Calculated properties

We ran r2SCAN+U, quasi-harmonic to first order on hexagonal MnO7V2 [P6_3/m] and found that its mean linear thermal expansion at 300 K by r2SCAN+U is 4.4 10⁻⁶/K, its mean linear thermal expansion from 300 to 1000 K by r2SCAN+U is 6.0 10⁻⁶/K and its mean Grüneisen parameter at 300 K by r2SCAN+U is 0.22.